Calculated properties

Within MACE-MPA-0 (machine-learned potential), OsPtO4 (No. 65) is found to have a Voigt–Reuss–Hill shear modulus of 52.73 GPa and an E_VRH of 145.0 GPa.

Within PBE, LaY3N4 (No. 221) is found to have a formation energy referenced to the Fm-3m phases of LaN and YN of 69.15 meV/atom.

ordered Mg0.75Zn0.25O (110) (No. 123) (thickness t = 6.3 Å) was studied in PBE, where its valence band maximum below the vacuum level equals 4.8 eV.

Lu2CoRu5B4 (No. 65) was studied in r²SCAN, where its DOS near E_F (about ±0.4 eV) equals 0.604 states/eV per atom and its formation energy referenced to the P6/mmm phases of LuCo3B2 and LuRu3B2 equals 11.25 meV/atom.

A neutral Si-on-Sn antisite (4-fold site) in Sn2GeSiO8 (I-4) (24-atom cell, from the pure elements) was studied in PBE (remark: doubtful: it includes the strain energy of another functional's geometry), where its formation enthalpy equals -2.0 eV.

Within HSE06, AlPO4 (No. 4) is found to have a calculated electronic band gap of 7.1 eV. When AlPO4 (phase not stated) is measured, the optical gap is 8.1 eV.

Fe2Co3Ga (P4/mmm) was studied in PET-OMat-S (machine-learned potential), where its V/N equals 12 Å^3/atom.

Within PBE, a neutral C interstitial in SnSi5C6 (Cm) (24-atom cell) is found to have a maximum displacement of a host atom from its unrelaxed position of 0.522 Å.

The (100) surface of BaZnAsF (P4/nmm) (6.3 Å film) was studied in PBE+D3(BJ), where its calculated smallest direct gap equals 0.924 eV.

In2AlAs2Sb (No. 156) was studied in PBEsol, where its unit-cell edge length a equals 4.309 Å, its cell parameter along the c axis equals 10.59 Å, its ρ equals 5.151 g/cm³, its average nearest-neighbor distance equals 2.584 Å and its shortest interatomic distance equals 2.456 Å.

Within HSE06, a substitutional Mo impurity at the Nb site (Mo_Nb) in PNbS4 (No. 82) (1 out of 8) (remark: doubtful) is found to have a total magnetization of the cell of 1 μ_B.

Within SevenNet-l3i5+D3(BJ) (machine-learned potential), neutral antisite As on the P sublattice (As_P) in ordered AlSb0.25P0.25As0.5 (No. 6) (32-atom supercell, referenced to the pure elements) is found to have a formation enthalpy of 0.2 eV.

Bi4Sb3AsSe6Te6 (Pm) was studied in PET-OMat-S+D3(BJ) (machine-learned potential), where its Voigt–Reuss–Hill shear modulus equals 18.35 GPa, its E_VRH equals 46.89 GPa, its highest zone-center phonon frequency of the computed cell equals 195.0 cm^-1 and its formation energy referenced to the Cm phases of Bi2Sb2Se3Te3 and Bi2As2Se3Te3 equals 2.001 meV/atom.

Within r²SCAN, the (110) surface of SnS2 (I-42d) (13.6 Å film) is found to have a conduction band minimum below the vacuum level of 4.9 eV. When SnS2 (P-3m1) is measured, the electron affinity is 4.16 eV (single crystal, 300 K, slight surface contamination, possible band bending, XPS and IPES).

Within PBE, wurtzite GaSb (10-10) (No. 186) (thickness t = 15.2 Å) is found to have a valence band maximum below the vacuum level of 4.4 eV. As measured, GaSb (F-43m) has an ionisation energy of 4.76 eV.

W5Mo (No. 65) was studied in r2SCAN+SOC (remark: doubtful: it includes the strain energy of another functional's geometry), where its E_form equals 0.0 eV per atom.

Within vdW-DF, rutile VO2 (001) (thickness t = 7.0 Å) is found to have a DOS near E_F (about ±0.2 eV) of 0.455 states/eV per atom, a spin polarisation near the Fermi level of 98.09 % and a maximum local spin moment of 1.026 μ_B.

Within PBE+D3(BJ), AgAl3 (010) (No. 12) (thickness t = 5.9 Å) is found to have a surface energy per unit area of 1.3 J/m^2.

Within SevenNet-l3i5 (machine-learned potential), a substitutional B impurity at the C site (B_C) in TaNb2CN2 (No. 5) (+2.4% biaxial strain in the (100) plane (indexed on the ordered cell), 1 in 4) is found to have an energy of substitution of 0.9 eV.

Mo3Si (No. 225) was studied in r²SCAN, where its unit-cell edge length a equals 6.177 Å.

δ′-Ti2N was studied in PBEsol, where its unit-cell edge length a equals 4.107 Å, its cell parameter along the c axis equals 8.775 Å, its ρ equals 4.926 g/cm³, its average nearest-neighbor distance equals 2.030 Å and its shortest interatomic distance equals 2.030 Å. As measured, Ti2N (I41/amd) has a = 4.149, c = 8.786 Å (δ). As measured, Ti2N (P42/mnm) has a density of 4.913 g/cm³ (X-ray density).

Within PBE, CaMg (100) (No. 65) (thickness t = 5.9 Å) is found to have a surface energy per unit area of 0.6 J/m^2.

The (110) surface of AgCd (Pm-3m) (11.7 Å film) was studied in PW91 (remark: doubtful), where its DOS near E_F (about ±0.2 eV) equals 0.361 states/eV per atom.

Cd2SeTe (R3m) was studied in PBEsol, where its calculated energy separation between the highest filled and lowest empty states equals 0.117 eV.